Relaxed structures from a DFT study of these cases:
- W on Ga's site with added H near the interface of amorphous Al2O3 on β-Ga2O3(-201)
- W on Ga's site near the interface of amorphous Al2O3 on β-Ga2O3(-201)

They can include metastable forms and reference structures, such as a clean host or a free molecule. Learned potentials proposed many of the starting structures, and made any amorphous part.

A periodic cell (Al48Ga59HO162W, charge +2, net moment 2 μB), relaxed in r2SCAN:
271
Lattice="10.5862 0 0 0.3246 10.5813 0 0 0 25.3893" pbc="T T T"
Al 0.48 9.921 0.026
Ga 5.994 8.676 0.137
Ga 3.703 6.651 0.215
Ga 7.839 0.141 0.423
Ga 9.899 2.239 0.358
Ga 1.71 4.226 0.454
O 3.4 4.852 0.801
O 5.472 6.934 0.773
O 7.629 9.069 1.033
O 1.003 2.658 1.077
O 0.427 5.514 1.057
O 8.419 6.135 1.137
O 4.785 9.951 1.093
O 9.606 0.461 1.171
O 3.902 1.909 1.233
O 6.22 4.019 1.155
O 6.672 1.434 1.254
O 2.629 7.692 1.26
O 10.509 8.485 1.287
O 1.868 10.424 1.296
O 8.815 3.381 1.375
Ga 6.475 5.874 2.01
Ga 4.361 3.756 2.074
Ga 2.101 1.592 2.222
Ga 1.062 7.179 2.22
Ga 8.716 8.011 2.174
Ga 3.232 9.269 2.151
Ga 5.088 0.786 2.415
Ga 7.287 2.892 2.476
Ga 9.397 4.942 2.452
Ga 10.864 10.105 2.618
O 2.781 3.208 3.141
O 4.959 5.3 3.115
O 7.145 7.346 3.141
O 9.918 6.708 3.237
O 3.338 0.375 3.283
O 5.527 2.513 3.323
O 7.688 4.63 3.337
O 2.091 6.027 3.404
O 4.308 8.182 3.399
O 1.516 8.824 3.381
O 9.286 9.434 3.444
O 0.652 1.066 3.475
O 10.537 3.922 3.54
O 6.477 10.246 3.496
O 8.347 1.757 3.582
Ga 3.803 6.488 3.93
Ga 1.675 4.354 4.04
Ga 6.01 8.523 3.991
Ga 7.818 0.09 4.132
Ga 10.031 2.258 4.122
Ga 3.217 0.512 5.134
Ga 9.777 6.875 5.103
Ga 5.407 2.628 5.176
Ga 7.583 4.757 5.183
Ga 1.405 8.946 5.215
O 4.914 0.945 5.713
O 7.097 3.075 5.743
O 9.284 5.202 5.707
O 0.868 7.277 5.724
O 3.084 9.429 5.74
O 3.687 6.598 5.838
O 2.084 1.716 5.924
O 4.25 3.828 5.902
O 1.513 4.484 5.905
O 6.428 5.952 5.911
O 8.625 8.046 5.916
O 5.881 8.698 5.879
O 7.708 0.25 5.975
O 9.891 2.384 5.973
O 10.819 10.156 5.959
Ga 0.525 1.139 6.936
Ga 2.706 3.243 6.923
Ga 4.878 5.364 6.892
Ga 1.922 6.221 6.919
Ga 7.076 7.474 6.916
Ga 4.126 8.336 6.9
Ga 9.248 9.582 6.941
Ga 8.133 2.014 6.989
Ga 10.311 4.139 6.952
Ga 6.278 10.465 6.953
O 3.14 5 7.933
O 5.298 7.105 7.943
O 2.561 7.763 7.935
O 9.343 0.762 7.981
O 6.58 1.421 7.993
O 0.945 2.901 7.958
O 8.762 3.555 8
O 0.369 5.651 7.977
O 7.482 9.212 7.967
O 4.742 9.865 7.977
O 1.566 0.091 8.174
O 3.746 2.192 8.181
O 5.902 4.32 8.2
O 8.085 6.413 8.186
O 10.273 8.52 8.184
Ga 1.393 8.976 8.642
Ga 3.268 0.505 8.714
Ga 5.436 2.629 8.745
Ga 9.785 6.839 8.739
Ga 7.6 4.744 8.765
Ga 9.228 0.88 9.827
Ga 0.807 3.038 9.801
Ga 3.031 5.081 9.778
Ga 5.222 7.214 9.785
Ga 7.389 9.339 9.818
O 0.325 1.363 10.392
O 2.512 3.429 10.386
O 4.674 5.587 10.444
O 6.871 7.679 10.423
O 9.075 9.78 10.413
O 1.83 6.229 10.547
O 1.349 9.142 10.513
O 3.164 0.622 10.591
O 8.088 2.082 10.625
O 5.335 2.742 10.619
O 10.226 4.198 10.62
O 7.485 4.867 10.646
O 9.621 6.969 10.601
O 6.248 10.554 10.602
O 4.094 8.416 10.656
Ga 1.373 0.299 11.569
Ga 6.541 1.507 11.617
Ga 3.575 2.367 11.596
Ga 8.694 3.623 11.641
Ga 5.744 4.494 11.645
Ga 0.247 5.738 11.618
W 2.438 7.863 11.624
Ga 4.717 10.019 11.621
Ga 7.909 6.607 11.664
Ga 10.049 8.699 11.687
O 0.726 7.447 12.502
O 2.031 1.783 12.635
O 4.188 3.893 12.624
O 10.749 10.248 12.601
O 4.765 1.134 12.688
O 6.963 3.27 12.7
O 9.13 5.399 12.747
O 6.345 6.033 12.694
O 8.528 8.136 12.692
O 2.918 9.648 12.654
O 7.561 0.427 12.842
O 1.311 4.677 12.835
O 9.74 2.557 12.868
O 5.697 8.908 12.858
O 3.479 6.813 13.057
Ga 0.858 2.988 13.326
Ga 9.265 0.859 13.356
Ga 3.014 5.04 13.387
Ga 7.388 9.345 13.423
Ga 5.24 7.253 13.474
Al 2.738 9.771 14.419
Al 4.671 1.175 14.486
Al 6.892 3.366 14.487
Al 9.126 5.534 14.548
H 2.683 7.449 14.55
O 6.288 1.752 14.949
O 4.401 10.131 14.949
O 8.537 3.901 15.041
O 2.165 8.153 15
O 1.261 0.26 15.157
O 9.083 1.004 15.2
O 0.874 3.036 15.218
O 5.664 4.508 15.177
O 2.89 4.979 15.201
O 0.186 5.877 15.215
O 3.543 2.277 15.334
O 7.981 6.685 15.316
O 5.304 7.375 15.338
O 7.255 9.497 15.277
Al 0.611 7.511 15.691
O 9.975 8.761 15.658
Al 6.401 6.042 15.893
Al 1.886 1.699 15.996
Al 7.24 0.712 16.136
Al 4.094 3.864 16.061
Al 9.506 2.742 16.217
Al 1.278 4.628 16.158
Al 5.487 9.091 16.205
Al 10.443 10.438 16.307
Al 8.326 8.338 16.436
O 5.596 0.206 17.018
O 7.875 2.318 17.009
O 0.052 1.51 17.102
O 10.39 4.119 17.172
O 1.265 7.207 17.336
O 8.665 10.297 17.286
O 2.588 4.171 17.388
O 6.808 5.25 17.408
O 6.691 8.156 17.376
O 3.931 9.18 17.375
O 2.585 1.195 17.597
O 5.033 3.484 17.649
O 1.061 9.75 17.557
O 9.144 7.144 17.699
Al 2.342 8.574 17.824
Al 4.089 0.292 17.939
Al 6.9 3.391 18.087
Al 1.012 0.742 18.396
Al 8.069 5.895 18.391
Al 3.753 4.123 18.7
Al 10.608 7.351 18.695
Al 7.799 0.55 18.879
Al 10.178 4.078 18.907
O 8.417 4.237 18.974
O 6.615 1.909 19.169
Al 6.644 8.3 19.155
O 10.692 5.732 19.54
O 4.16 5.565 19.648
O 2.318 8.068 19.55
O 4.376 0.477 19.689
O 7.586 9.639 19.746
O 0.507 2.835 19.784
O 7.466 6.811 19.755
O 4.978 8.36 19.763
O 9.2 0.708 19.878
O 10.348 8.582 19.911
O 1.21 0.212 20.002
O 3.482 2.955 19.995
Al 3.71 7.184 20.17
Al 5.217 2.084 20.306
Al 1.946 3.068 20.829
Al 4.437 9.746 20.826
Al 1.261 9.153 20.886
Al 9.073 9.611 20.913
Al 10.544 1.274 20.97
O 5.835 3.717 20.964
Al 0.333 5.817 21.31
Al 5.045 5.274 21.361
Al 7.99 6.493 21.43
O 1.661 4.655 21.66
O 9.253 5.234 21.819
O 4.11 6.839 21.832
O 2.937 9.429 21.786
O 0.966 7.34 21.935
O 8.676 8.03 21.927
O 10.612 10.223 21.925
O 5.41 1.471 21.985
O 1.563 1.842 21.974
O 6.416 6.224 22.102
O 5.567 9.319 22.104
O 9.506 2.209 22.233
O 8.165 10.568 22.31
Al 6.184 0.071 22.765
Al 5.626 3.124 22.786
O 4.288 4.373 22.752
Al 8.905 3.733 22.907
Al 5.51 7.642 22.857
Al 2.655 4.747 23.175
Al 9.259 0.658 23.254
O 7.211 3.703 23.491
Al 3.134 9.415 23.584
Al 1.756 1.718 23.703
Al 1.019 7.375 23.696
Al 8.655 8.277 23.692
O 6.948 7.955 23.996
O 3.083 0.537 24.103
O 2.071 3.405 24.157
O 2.219 6.14 24.182
O 9.91 7.029 24.198
O 4.293 8.158 24.194
O 1.542 8.955 24.239
O 0.25 1.018 24.354
O 5.303 2.411 24.418
O 9.784 4.152 24.39
O 9.429 9.72 24.398
O 6.235 10.493 24.513
O 8.282 1.661 24.664
Al 4.519 0.966 25.156
Al 6.851 2.882 25.162
Al 9.62 5.659 25.28

A periodic cell (Al48Ga59HO162W, charge +3, net moment 1 μB), relaxed in r2SCAN:
271
Lattice="10.5862 0 0 0.3246 10.5813 0 0 0 25.3893" pbc="T T T"
Al 0.477 9.92 0.02
Ga 5.995 8.673 0.135
Ga 3.705 6.647 0.207
Ga 7.838 0.138 0.418
Ga 9.902 2.239 0.351
Ga 1.712 4.223 0.445
O 3.4 4.85 0.802
O 5.472 6.934 0.777
O 7.627 9.069 1.037
O 1.005 2.659 1.08
O 0.425 5.51 1.056
O 8.419 6.132 1.137
O 4.786 9.948 1.091
O 9.606 0.46 1.17
O 3.904 1.906 1.232
O 6.226 4.015 1.151
O 6.674 1.43 1.252
O 2.633 7.686 1.259
O 10.509 8.483 1.286
O 1.869 10.423 1.294
O 8.827 3.377 1.382
Ga 6.483 5.871 2.002
Ga 4.365 3.753 2.066
Ga 3.235 9.267 2.141
Ga 2.105 1.59 2.218
Ga 1.063 7.174 2.209
Ga 8.719 8.009 2.169
Ga 5.093 0.784 2.405
Ga 9.406 4.938 2.446
Ga 7.293 2.889 2.467
Ga 10.867 10.104 2.61
O 2.789 3.202 3.147
O 4.967 5.295 3.113
O 7.152 7.342 3.144
O 9.923 6.705 3.235
O 3.342 0.373 3.28
O 5.534 2.51 3.319
O 7.698 4.625 3.336
O 2.09 6.031 3.411
O 4.306 8.187 3.404
O 1.519 8.821 3.375
O 0.657 1.061 3.481
O 9.294 9.429 3.45
O 6.476 10.249 3.502
O 8.347 1.76 3.589
O 10.538 3.926 3.553
Ga 3.808 6.486 3.911
Ga 1.681 4.352 4.032
Ga 6.014 8.523 3.977
Ga 7.823 0.089 4.123
Ga 10.035 2.257 4.114
Ga 3.225 0.508 5.125
Ga 9.787 6.875 5.093
Ga 5.421 2.623 5.165
Ga 7.601 4.752 5.174
Ga 1.414 8.946 5.198
O 4.915 0.949 5.726
O 9.293 5.211 5.726
O 0.87 7.286 5.739
O 7.102 3.079 5.755
O 3.699 6.593 5.832
O 3.084 9.433 5.755
O 2.096 1.709 5.933
O 4.264 3.818 5.907
O 1.522 4.484 5.907
O 6.448 5.946 5.912
O 8.644 8.043 5.928
O 5.891 8.697 5.876
O 7.716 0.25 5.973
O 9.899 2.385 5.973
O 10.839 10.147 5.979
Ga 0.531 1.144 6.927
Ga 2.719 3.235 6.913
Ga 4.897 5.357 6.871
Ga 1.937 6.214 6.897
Ga 7.09 7.472 6.904
Ga 4.145 8.33 6.881
Ga 9.254 9.585 6.935
Ga 6.287 10.463 6.944
Ga 8.143 2.014 6.983
Ga 10.325 4.141 6.951
O 3.154 4.997 7.922
O 5.312 7.1 7.931
O 2.584 7.747 7.94
O 9.351 0.764 7.981
O 6.593 1.415 8
O 0.955 2.904 7.96
O 8.779 3.553 8.011
O 0.397 5.652 8.003
O 7.491 9.212 7.964
O 4.752 9.857 7.986
O 1.568 0.107 8.193
O 3.746 2.2 8.209
O 5.907 4.322 8.212
O 8.089 6.42 8.203
O 10.278 8.533 8.21
Ga 1.411 8.981 8.573
Ga 3.282 0.502 8.711
Ga 5.45 2.625 8.741
Ga 9.793 6.841 8.73
Ga 7.61 4.742 8.76
Ga 3.085 5.054 9.747
Ga 9.232 0.886 9.819
Ga 0.806 3.045 9.793
Ga 5.248 7.211 9.761
Ga 7.393 9.352 9.806
O 0.332 1.365 10.393
O 2.503 3.454 10.407
O 4.694 5.593 10.442
O 6.878 7.695 10.429
O 9.082 9.783 10.413
O 1.433 9.085 10.497
O 3.151 0.607 10.604
O 8.088 2.084 10.623
O 5.33 2.748 10.626
O 10.234 4.207 10.63
O 1.921 6.268 10.59
O 9.645 6.977 10.609
O 4.09 8.397 10.64
O 6.247 10.562 10.595
O 7.495 4.874 10.651
Ga 1.383 0.328 11.577
Ga 6.543 1.511 11.62
Ga 3.583 2.384 11.606
Ga 8.689 3.615 11.639
Ga 5.751 4.495 11.649
W 2.433 7.834 11.573
Ga 4.726 10.023 11.609
Ga 0.197 5.731 11.659
Ga 7.896 6.609 11.663
Ga 10.014 8.701 11.697
O 0.749 7.452 12.486
O 2.04 1.79 12.641
O 4.176 3.933 12.624
O 10.762 10.243 12.57
O 4.755 1.138 12.686
O 6.962 3.274 12.702
O 6.336 6.042 12.693
O 8.52 8.133 12.704
O 2.896 9.57 12.651
O 7.575 0.424 12.828
O 1.316 4.695 12.823
O 9.126 5.412 12.758
O 5.7 8.92 12.84
O 9.754 2.557 12.858
O 3.471 6.87 12.949
Ga 0.865 3.001 13.329
Ga 9.277 0.859 13.355
Ga 3.006 5.082 13.394
Ga 7.385 9.358 13.432
Ga 5.243 7.273 13.461
Al 2.732 9.746 14.427
Al 4.655 1.18 14.491
Al 6.882 3.37 14.496
Al 9.106 5.545 14.565
O 6.276 1.752 14.935
O 4.391 10.126 14.931
O 8.531 3.906 15.034
H 2.834 7.425 15.045
O 1.258 0.26 15.129
O 2.179 8.143 15.082
O 9.075 1.004 15.189
O 0.888 3.057 15.209
O 5.652 4.517 15.173
O 2.896 5.049 15.202
O 10.757 5.887 15.217
O 3.529 2.293 15.323
O 7.95 6.696 15.31
O 5.25 7.375 15.325
O 7.233 9.498 15.276
O 9.959 8.767 15.649
Al 0.584 7.514 15.727
Al 6.376 6.053 15.902
Al 1.871 1.697 15.99
Al 7.214 0.722 16.141
Al 4.083 3.875 16.064
Al 9.487 2.751 16.219
Al 1.266 4.639 16.164
Al 5.466 9.103 16.214
Al 10.418 10.444 16.316
Al 8.307 8.347 16.443
O 5.567 0.216 17.005
O 7.854 2.328 16.988
O 10.628 1.52 17.081
O 10.382 4.123 17.169
O 8.644 10.301 17.28
O 2.593 4.18 17.367
O 6.796 5.255 17.406
O 1.248 7.208 17.358
O 6.666 8.155 17.369
O 3.906 9.188 17.369
O 2.564 1.203 17.592
O 5.026 3.484 17.643
O 1.035 9.768 17.557
O 9.132 7.145 17.691
Al 2.314 8.596 17.843
Al 4.066 0.301 17.945
Al 6.887 3.389 18.089
Al 0.984 0.767 18.407
Al 8.061 5.889 18.392
Al 3.748 4.125 18.698
Al 10.587 7.342 18.71
Al 7.793 0.542 18.892
Al 10.168 4.07 18.908
O 8.407 4.227 18.963
O 6.609 1.9 19.16
Al 6.631 8.294 19.159
O 10.674 5.723 19.542
O 4.15 5.567 19.64
O 2.308 8.073 19.558
O 4.368 0.476 19.688
O 7.583 9.629 19.743
O 0.514 2.815 19.756
O 7.462 6.808 19.753
O 4.966 8.361 19.758
O 9.21 0.706 19.862
O 10.338 8.578 19.914
O 1.21 0.202 19.999
O 3.475 2.951 19.983
Al 3.7 7.184 20.172
Al 5.211 2.081 20.303
Al 1.942 3.06 20.822
Al 4.429 9.745 20.829
O 5.828 3.714 20.949
Al 1.258 9.146 20.89
Al 9.069 9.598 20.919
Al 10.544 1.26 20.975
Al 0.324 5.811 21.314
Al 5.038 5.271 21.356
Al 7.983 6.486 21.433
O 1.652 4.646 21.652
O 9.246 5.226 21.818
O 4.104 6.834 21.831
O 2.932 9.425 21.789
O 0.96 7.333 21.934
O 8.671 8.023 21.929
O 10.606 10.216 21.924
O 5.407 1.467 21.98
O 1.557 1.836 21.968
O 6.409 6.219 22.099
O 5.564 9.314 22.1
O 9.503 2.203 22.227
O 8.162 10.566 22.301
O 4.281 4.364 22.741
Al 6.181 0.067 22.762
Al 5.621 3.12 22.78
Al 8.901 3.726 22.905
Al 5.506 7.637 22.856
Al 2.65 4.741 23.168
Al 9.252 0.656 23.253
O 7.206 3.698 23.483
Al 3.13 9.409 23.586
Al 1.754 1.713 23.698
Al 1.017 7.369 23.695
Al 8.651 8.269 23.695
O 6.944 7.949 23.996
O 3.08 0.532 24.101
O 2.068 3.399 24.151
O 2.214 6.131 24.18
O 9.907 7.023 24.198
O 4.289 8.151 24.195
O 1.538 8.949 24.24
O 0.247 1.015 24.35
O 5.297 2.408 24.413
O 9.78 4.143 24.39
O 9.422 9.717 24.396
O 6.234 10.49 24.51
O 8.28 1.66 24.661
Al 4.516 0.964 25.15
Al 6.846 2.878 25.152
Al 9.617 5.652 25.277

A periodic cell (Al48Ga59HO162W, charge +1, net moment 3 μB), relaxed in r2SCAN:
271
Lattice="10.5862 0 0 0.3246 10.5813 0 0 0 25.3893" pbc="T T T"
Al 0.481 9.921 0.028
Ga 5.993 8.679 0.136
Ga 3.7 6.654 0.219
Ga 7.838 0.143 0.425
Ga 9.896 2.237 0.361
Ga 1.708 4.227 0.459
O 3.4 4.853 0.797
O 5.472 6.935 0.766
O 7.631 9.069 1.026
O 1.002 2.656 1.073
O 0.427 5.516 1.054
O 8.419 6.136 1.134
O 4.784 9.953 1.092
O 9.606 0.461 1.17
O 3.9 1.91 1.233
O 6.216 4.022 1.155
O 6.671 1.437 1.253
O 2.625 7.698 1.258
O 10.51 8.486 1.285
O 1.867 10.425 1.296
O 8.806 3.384 1.366
Ga 6.471 5.875 2.014
Ga 4.359 3.759 2.077
Ga 2.099 1.593 2.227
Ga 1.06 7.184 2.23
Ga 8.715 8.013 2.176
Ga 3.23 9.271 2.16
Ga 5.083 0.789 2.423
Ga 7.284 2.894 2.483
Ga 9.392 4.946 2.456
Ga 10.864 10.106 2.623
O 2.775 3.213 3.134
O 4.953 5.305 3.111
O 7.141 7.35 3.133
O 9.914 6.71 3.236
O 3.334 0.378 3.285
O 5.523 2.518 3.323
O 7.684 4.633 3.336
O 2.094 6.024 3.395
O 4.311 8.178 3.389
O 1.513 8.826 3.385
O 9.281 9.438 3.437
O 0.648 1.071 3.471
O 10.538 3.917 3.528
O 6.481 10.243 3.486
O 8.351 1.754 3.574
Ga 3.801 6.491 3.941
Ga 1.672 4.356 4.047
Ga 6.008 8.524 3.998
Ga 7.817 0.091 4.141
Ga 10.03 2.26 4.134
Ga 3.214 0.515 5.146
Ga 9.769 6.876 5.112
Ga 5.401 2.637 5.184
Ga 7.575 4.762 5.189
Ga 1.399 8.948 5.229
O 4.92 0.946 5.694
O 7.099 3.072 5.731
O 9.284 5.194 5.689
O 0.868 7.27 5.707
O 3.087 9.423 5.723
O 3.679 6.601 5.838
O 2.076 1.718 5.925
O 4.24 3.836 5.898
O 1.507 4.481 5.903
O 6.414 5.958 5.898
O 8.615 8.053 5.908
O 5.88 8.702 5.875
O 7.707 0.253 5.977
O 9.888 2.384 5.977
O 10.809 10.164 5.951
Ga 2.698 3.247 6.936
Ga 4.867 5.373 6.903
Ga 1.911 6.226 6.93
Ga 7.065 7.479 6.922
Ga 4.116 8.344 6.915
Ga 0.522 1.135 6.956
Ga 8.129 2.017 6.999
Ga 10.303 4.137 6.958
Ga 9.246 9.58 6.956
Ga 6.277 10.471 6.956
O 3.13 5.005 7.936
O 5.292 7.109 7.94
O 2.543 7.775 7.922
O 4.735 9.884 7.949
O 9.34 0.764 7.988
O 6.571 1.433 7.984
O 0.939 2.9 7.965
O 8.75 3.562 7.993
O 0.354 5.652 7.957
O 7.48 9.217 7.968
O 1.567 0.073 8.17
O 3.745 2.185 8.168
O 5.898 4.318 8.186
O 8.086 6.404 8.157
O 10.277 8.508 8.172
Ga 3.262 0.5 8.73
Ga 9.777 6.834 8.749
Ga 1.387 8.969 8.7
Ga 5.424 2.635 8.751
Ga 7.589 4.75 8.771
Ga 9.232 0.875 9.846
Ga 0.807 3.047 9.818
Ga 3.01 5.106 9.794
Ga 5.205 7.247 9.799
Ga 7.391 9.339 9.832
O 0.327 1.371 10.4
O 2.519 3.434 10.379
O 4.668 5.6 10.437
O 6.883 7.668 10.402
O 9.069 9.783 10.427
O 1.775 6.23 10.511
O 1.25 9.17 10.541
O 3.158 0.65 10.591
O 8.09 2.086 10.63
O 5.332 2.752 10.617
O 10.225 4.202 10.632
O 7.472 4.86 10.641
O 9.589 6.944 10.589
O 4.129 8.506 10.562
O 6.255 10.569 10.597
Ga 1.367 0.286 11.581
Ga 6.536 1.514 11.616
Ga 3.568 2.37 11.601
Ga 8.693 3.634 11.644
Ga 5.735 4.506 11.643
Ga 0.247 5.766 11.639
W 2.434 7.856 11.627
Ga 4.71 10.003 11.596
Ga 7.913 6.614 11.658
Ga 10.086 8.694 11.7
O 2.028 1.787 12.644
O 4.184 3.899 12.626
O 0.646 7.425 12.565
O 2.932 9.673 12.647
O 10.747 10.268 12.637
O 4.77 1.142 12.686
O 6.956 3.27 12.701
O 6.355 6.032 12.691
O 8.517 8.143 12.681
O 1.317 4.674 12.84
O 9.108 5.378 12.754
O 7.549 0.442 12.858
O 9.73 2.571 12.885
O 5.693 8.913 12.863
O 3.495 6.806 13.146
Ga 0.856 2.992 13.325
Ga 9.256 0.871 13.358
Ga 3.014 5.05 13.401
Ga 7.386 9.348 13.41
Ga 5.245 7.251 13.471
H 2.695 7.468 14.411
Al 2.751 9.761 14.405
Al 4.682 1.169 14.476
Al 6.891 3.36 14.481
Al 9.129 5.516 14.546
O 6.294 1.75 14.967
O 2.203 8.136 14.975
O 4.413 10.131 14.961
O 8.53 3.886 15.062
O 1.274 0.239 15.172
O 9.088 1 15.211
O 0.87 3.016 15.228
O 5.668 4.499 15.183
O 2.885 4.94 15.219
O 0.188 5.846 15.22
O 3.554 2.263 15.341
O 7.996 6.671 15.326
O 5.334 7.375 15.345
O 7.27 9.493 15.275
Al 0.643 7.494 15.624
O 9.997 8.742 15.652
Al 6.411 6.033 15.888
Al 1.9 1.687 15.989
Al 7.26 0.692 16.128
Al 4.1 3.851 16.061
Al 9.515 2.721 16.223
Al 1.278 4.611 16.165
Al 5.507 9.079 16.196
Al 10.467 10.419 16.291
Al 8.346 8.327 16.428
O 5.622 0.191 17.035
O 7.894 2.287 17.047
O 0.064 1.488 17.111
O 10.389 4.1 17.181
O 1.272 7.192 17.303
O 8.684 10.273 17.283
O 2.576 4.156 17.413
O 6.81 5.241 17.41
O 6.709 8.149 17.377
O 3.951 9.164 17.376
O 2.601 1.179 17.594
O 1.077 9.723 17.557
O 5.034 3.478 17.656
O 9.15 7.141 17.705
Al 2.36 8.544 17.792
Al 4.106 0.277 17.933
Al 6.905 3.387 18.089
Al 1.035 0.709 18.379
Al 8.069 5.899 18.388
Al 3.753 4.117 18.703
Al 10.625 7.356 18.673
Al 7.803 0.56 18.855
Al 10.177 4.083 18.911
O 8.417 4.245 18.985
Al 6.653 8.306 19.147
O 6.613 1.914 19.182
O 10.704 5.738 19.535
O 2.322 8.057 19.533
O 4.377 0.476 19.689
O 4.167 5.56 19.651
O 7.586 9.648 19.741
O 0.494 2.851 19.812
O 7.463 6.813 19.755
O 4.986 8.358 19.764
O 9.191 0.71 19.881
O 10.353 8.582 19.903
O 1.206 0.219 20
O 3.484 2.956 20.007
Al 3.716 7.183 20.162
Al 5.215 2.084 20.31
Al 1.944 3.073 20.835
Al 4.44 9.743 20.821
Al 1.26 9.156 20.875
Al 9.073 9.62 20.899
Al 10.539 1.283 20.959
O 5.835 3.717 20.975
Al 0.337 5.823 21.303
Al 5.047 5.276 21.363
Al 7.992 6.497 21.425
O 1.665 4.663 21.665
O 9.257 5.239 21.817
O 4.112 6.843 21.828
O 2.937 9.429 21.778
O 0.967 7.344 21.933
O 8.677 8.035 21.922
O 10.612 10.227 21.92
O 5.408 1.473 21.991
O 1.565 1.844 21.978
O 6.419 6.226 22.103
O 5.566 9.322 22.104
O 9.504 2.212 22.235
O 8.165 10.567 22.312
Al 6.184 0.074 22.766
Al 5.628 3.127 22.791
O 4.292 4.381 22.762
Al 8.907 3.738 22.906
Al 5.511 7.645 22.855
Al 2.657 4.751 23.18
Al 9.262 0.658 23.251
O 7.214 3.706 23.496
Al 3.134 9.418 23.578
Al 1.756 1.721 23.706
Al 1.019 7.38 23.693
Al 8.655 8.283 23.686
O 6.949 7.96 23.993
O 3.085 0.539 24.102
O 2.072 3.408 24.159
O 2.22 6.147 24.181
O 9.91 7.032 24.195
O 4.293 8.163 24.19
O 1.544 8.959 24.236
O 0.251 1.018 24.353
O 5.306 2.413 24.422
O 9.787 4.159 24.386
O 9.433 9.721 24.395
O 6.235 10.495 24.512
O 8.282 1.66 24.664
Al 4.521 0.967 25.16
Al 6.855 2.885 25.169
Al 9.622 5.662 25.28
